ordered Sn0.25Ge0.75Se0.25Te0.75 (Cm, No. 8), substitutional bismuth impurity at the germanium site (site 3 of 3), 1/18 substitution; vdW-DF2 (remark: doubtful: it includes the strain energy of another functional's geometry); ΔE_sub 0.47 eV
SrRu2Ge2 (I4/mmm, No. 139), (100) facet, slab thickness = 8.6 Å; DFT-r2SCAN; N(E) within ~0.2 eV of EF 0.424 states/eV per atom
SrMgZn (P4/nmm, No. 129), (101) facet, slab thickness = 7.9 Å; DFT-PBEsol; specific surface energy 0.76 J m-2
Ir7Ga (Fm-3m, No. 225), substitutional nickel impurity at the iridium site (next to 12 Ir), 3.57% Ni substitution; r²SCAN+SOC; N(E) within ~0.4 eV of EF 0.836 states/eV per atom
ScZr2In3 (Cmmm, No. 65), (100) facet, slab thickness = 6.6 Å; DFT-r2SCAN; electron work function 3.85 eV
PtAu2Zn (P4mm); DFT-r2SCAN; unit-cell edge length a 2.890 angstrom; cell parameter along the c axis 7.616 angstrom
CrNi5Zn4 (P4/mmm, No. 123); MACE-MPA-0 (machine-learned potential); enthalpy of formation -0.17 eV atom⁻¹
ZrGa2 (Cmmm), (010) surface, 19.2 Å film; DFT-PBEsol; specific surface energy 1.38 J m-2
Rb2NiBr4Cl2 (I4/mmm, No. 139); r²SCAN+rVV10; V/N 27.9 A^3/atom
CdAlSbSe (R3m, No. 160), (11-20) facet, slab thickness = 15.2 Å; HSE12s; theoretical electronic band gap 1.72 eV
Sr4Sn2SbP3 (Cm); DFT (LDA) (remark: doubtful: it includes the strain energy of another functional's geometry); enthalpy of formation -0.88 eV atom⁻¹
TaPd2Cu (P4/mmm, No. 123); r²SCAN+SOC; N(E) within ~0.2 eV of EF 0.545 states/eV per atom; average electron speed at the Fermi level 4.792 10⁵ m/s